Computed values

β-NaFeO2-type magnesium tin nitride(100) surface, t_film = 8.9 Å; hybrid DFT (HSE06); mean nearest-neighbor separation 1.996 Å; film thickness measured between the outermost atomic centers 6.901 Å; shortest interatomic distance 1.958 Å
W2SnTe2S2Se2, 2D form; DFT (r2SCAN); mean nearest-neighbor separation 2.532 Å; thickness t measured between outermost atomic centres 4.007 Å; a 3.385 Å; b-axis length 19.39 Å; average distance between S and its 3 nearest neighbours 2.478 Å; average distance between Te and its 3 nearest neighbours 2.936 Å
CaPb(110) surface (space group P4/mmm), t_film = 10.1 Å; DFT (r2SCAN); mean nearest-neighbor separation 3.352 Å; film thickness measured between the outermost atomic centers 7.762 Å; shortest interatomic distance 3.328 Å
RbY2TlS4(11-20) surface (space group P-6m2), t_film = 10.0 Å; hybrid DFT (HSE06); mean nearest-neighbor separation 2.772 Å; film thickness measured between the outermost atomic centers 9.654 Å; shortest interatomic distance 2.566 Å